[PBE+D3(BJ)] NaGa₄ (space group I4/mmm), biaxially strained by -2.4% in the (001) plane: calculated energy band gap = 0.00 eV
[PBEsol] HfNbNi₂ (space group P4/mmm) (remark: doubtful): first-shell Ni bond distance (max.) = 3.223 Å